{"formula": "Ni3K2F9", "sg": "P-3m1", "xc": "r2SCAN meta-GGA", "maximum local moment m_max [μB]": 1.86, "spontaneous magnetization [T]": 0.00, "magnitude of the spin polarisation of the Fermi-level density of states [%]": 1, "ferromagnetic stabilization energy relative to the lowest competing magnetic order [meV per magnetic atom]": -33}
{"formula": "Al3UC3", "sg": "P63/mmc", "xc": "r2SCAN meta-GGA", "remark": "the magnetic order is undecided", "maximum local moment m_max [μB]": 1.94, "spontaneous magnetization [T]": 0.00, "magnitude of the spin polarisation of the Fermi-level density of states [%]": 0.0, "ferromagnetic stabilization energy relative to the lowest competing magnetic order [meV per magnetic atom]": -1}
{"formula": "cobalt trifluoride (CoF3)", "sg": "I41/a", "xc": "r2SCAN+U", "maximum local moment m_max [μB]": 3.11, "spontaneous magnetization [T]": 0.00, "ferromagnetic stabilization energy relative to the lowest competing magnetic order [meV per magnetic atom]": -95.3, "observed": "CoF3 (rhombohedral VF3 type, R-3c): ordered moment 4.4 μB (for Co, neutron diffraction)"}
{"formula": "Al7NiVTi", "sg": "I4/mmm", "xc": "r2SCAN meta-GGA", "maximum local moment m_max [μB]": 0.07, "spontaneous magnetization [T]": 0.01, "magnitude of the spin polarisation of the Fermi-level density of states [%]": 4, "ferromagnetic stabilization energy relative to the lowest competing magnetic order [meV per magnetic atom]": 0.0}
{"formula": "AuCu2KF8", "sg": "C2/m", "xc": "r2SCAN meta-GGA", "maximum local moment m_max [μB]": 0.75, "spontaneous magnetization [T]": 0.00, "ferromagnetic stabilization energy relative to the lowest competing magnetic order [meV per magnetic atom]": -38}
{"formula": "PtMnTi", "sg": "P4/nmm", "xc": "r2SCAN meta-GGA", "maximum local moment m_max [μB]": 3.90, "spontaneous magnetization [T]": 0.00, "magnitude of the spin polarisation of the Fermi-level density of states [%]": 0.0, "ferromagnetic stabilization energy relative to the lowest competing magnetic order [meV per magnetic atom]": -308.9}
{"formula": "Bi3GdO6", "sg": "C2/m", "xc": "r2SCAN+rVV10", "maximum local moment m_max [μB]": 6.89, "spontaneous magnetization [T]": 0.00, "ferromagnetic stabilization energy relative to the lowest competing magnetic order [meV per magnetic atom]": -1}
{"formula": "vanadium monoxide (VO)", "sg": "P63/mmc", "xc": "r2SCAN+U+rVV10", "maximum local moment m_max [μB]": 2.10, "spontaneous magnetization [T]": 0.00, "ferromagnetic stabilization energy relative to the lowest competing magnetic order [meV per magnetic atom]": -528}
{"formula": "BaCu2CdF8", "sg": "I422", "xc": "r2SCAN meta-GGA", "maximum local moment m_max [μB]": 0.76, "spontaneous magnetization [T]": 0.00, "ferromagnetic stabilization energy relative to the lowest competing magnetic order [meV per magnetic atom]": -2}
{"formula": "PdMg2PrGe", "sg": "I4/mmm", "xc": "r2SCAN meta-GGA", "remark": "4f moments left out", "maximum local moment m_max [μB]": 0.09, "spontaneous magnetization [T]": 0.02, "magnitude of the spin polarisation of the Fermi-level density of states [%]": 13, "ferromagnetic stabilization energy relative to the lowest competing magnetic order [meV per magnetic atom]": 6}
{"formula": "perovskite potassium nickel trifluoride", "sg": "Pm-3m", "xc": "r2SCAN meta-GGA", "maximum local moment m_max [μB]": 1.68, "spontaneous magnetization [T]": 0.00, "ferromagnetic stabilization energy relative to the lowest competing magnetic order [meV per magnetic atom]": -113, "observed": "ordered moment 1.9 μB (perovskite, for Ni, neutron diffraction)"}
{"formula": "Sr2MnGeO6", "sg": "Fm-3m", "xc": "r2SCAN+U", "maximum local moment m_max [μB]": 2.57, "spontaneous magnetization [T]": 0.00, "ferromagnetic stabilization energy relative to the lowest competing magnetic order [meV per magnetic atom]": -14.2}
{"formula": "HfCo2Si", "sg": "Fm-3m", "xc": "r2SCAN+rVV10", "maximum local moment m_max [μB]": 1.17, "spontaneous magnetization [T]": 0.45, "magnitude of the spin polarisation of the Fermi-level density of states [%]": 100, "ferromagnetic stabilization energy relative to the lowest competing magnetic order [meV per magnetic atom]": 147}
{"formula": "CuTa2O6", "sg": "Immm", "xc": "DFT (PBE)", "maximum local moment m_max [μB]": 0.58, "spontaneous magnetization [T]": 0.00, "ferromagnetic stabilization energy relative to the lowest competing magnetic order [meV per magnetic atom]": -16}
{"formula": "Cs2O7Cl", "sg": "Amm2", "xc": "r2SCAN meta-GGA", "remark": "the magnetic order is undecided", "maximum local moment m_max [μB]": 0.30, "spontaneous magnetization [T]": 0.06, "ferromagnetic stabilization energy relative to the lowest competing magnetic order [meV per magnetic atom]": 0.0}
{"formula": "Ni13Ce3B2", "sg": "P6/mmm", "xc": "r2SCAN meta-GGA", "maximum local moment m_max [μB]": 0.32, "spontaneous magnetization [T]": 0.01, "magnitude of the spin polarisation of the Fermi-level density of states [%]": 32}